Calculated properties

compound & case & functional & remark & reaction energy (electronic) [eV] & free energy change of the reaction at 200 °C, 1 bar of each gas [eV] & free energy change of the reaction at 300 °C, 1 bar of each gas [eV] & free energy change of the reaction at 400 °C, 1 bar of each gas [eV] \\
\hline
reaction Rh(acac)3(g) + 3/2 H2(g) → Rh(s) + 3 CH3CCH(g) + 3 CH2CO(g) + 3 H2O(g) & acac: acetylacetonate & r2SCAN+rVV10//rev-vdW-DF2 & this method missed its lab check, putting depositions too far uphill & 10.16 & 4.06 & 2.89 & 1.73 \\
reaction Ru(dmbd)(CO)3(g) + 17 O3(g) → Ru(s) + 6 CO2(g) + 3 CO(g) + 17 O2(g) + 5 H2O(g) & dmbd: 2,3-dimethylbutadiene & optB88-vdW//rev-vdW-DF2 & this method missed its lab check, putting depositions too far uphill & -55.47 & -64.30 & -66.16 & -67.98 \\
reaction Mo((CH3)3CN)2Cl2(g) + 1/2 N2H4(g) → Mo(s) + 2 CH3C(CH2)CH3(g) + H2(g) + 3/2 N2(g) + 2 HCl(g) & - & RPBE//rev-vdW-DF2 & this method missed its lab check, putting depositions too far uphill & 1.92 & -2.18 & -2.89 & -3.61 \\
reaction Ru(C6H6)(chd)(g) + Al(CH3)3(g) + 3/14 H2(g) → RuAl(s) + chd(g) + 8/7 C6H6(g) + 15/7 CH4(g) & chd: 1,3-cyclohexadiene & optB88-vdW//rev-vdW-DF2 & this method missed its lab check, putting depositions too far uphill & -3.17 & -4.18 & -4.39 & -4.60 \\
reaction Ir(EtCp)(chd)(g) + 13/2 N2H4(g) → Ir(s) + 13 HCN(g) + 15 H2(g) & chd: 1,3-cyclohexadiene & RPBE//rev-vdW-DF2 & this method missed its lab check, putting depositions too far uphill & 12.65 & -5.37 & -8.26 & -11.20 \\
net deposition reaction W(C$_6$H$_6$)$_2$ (g) + 2 SiH$_3$N(CH$_3$)$_2$ (g) -> WSi$_2$ (s) + 2 CH$_3$NCH$_2$ (g) + 6 C$_2$H$_2$ (g) + 4 H$_2$ (g) & - & RPBE//rev-vdW-DF2 & this method missed its lab check, putting depositions too far uphill & 11.77 & 4.30 & 2.94 & 1.58 \\
the reaction 1/2 [CoCl2]2(g) + SiCl4(g) + 3 H2(g) → CoSi(s) + 6 HCl(g) & - & optB88-vdW//rev-vdW-DF2 & this method missed its lab check, putting depositions too far uphill & 1.57 & 0.62 & 0.42 & 0.22 \\
reaction 1.321 TaSi2(s) + TaBr5(g) → 0.4643 Ta5Si3(s) + 5/4 SiBr4(g) & - & optB88-vdW//rev-vdW-DF2 & this method missed its lab check, putting depositions too far uphill & 0.06 & -0.07 & -0.09 & -0.11 \\
reaction Ni(CH2CHCH2)2(g) + Si2H6(g) → NiSi2(s) + CH3CHCH2(g) + CH2CCH2(g) + 3 H2(g) & - & r2SCAN+rVV10//rev-vdW-DF2 & this method missed its lab check, putting depositions too far uphill & -1.26 & -3.16 & -3.52 & -3.89 \\
the reaction Ni(PF3)4(g) + AlH3(N(CH3)3)(g) → NiAl(s) + N(CH3)3(g) + 4 PF3(g) + 3/2 H2(g) & - & RPBE//rev-vdW-DF2 & this method missed its lab check, putting depositions too far uphill & -0.03 & -3.43 & -4.07 & -4.70 \\
reaction Pt(CH3)2(cod)(g) + 2 SiH2Cl2(g) → PtSi(s) + CH2CHCCH(g) + SiCl2(g) + 2 C2H2(g) + 3 H2(g) + 2 CH3(g) + 2 HCl(g) & cod: 1,5-cyclooctadiene & r2SCAN+rVV10//rev-vdW-DF2 & this method missed its lab check, putting depositions too far uphill & 12.97 & 5.99 & 4.75 & 3.51 \\
net deposition reaction Co(CO)$_4$ (g) + 2 SiH$_3$N(CH$_3$)$_2$ (g) -> CoSi$_2$ (s) + 2 CH$_3$NCH$_2$ (g) + 4 CO (g) + 4 H$_2$ (g) & - & r2SCAN+rVV10//rev-vdW-DF2 & this method missed its lab check, putting depositions too far uphill & 4.10 & -0.69 & -1.55 & -2.41 \\